RbK3In2Cl6 (space group C2/m, monoclinic) by HSE06 → computed minimum direct band gap 4.24 eV, computed band gap with SOC 4.19 eV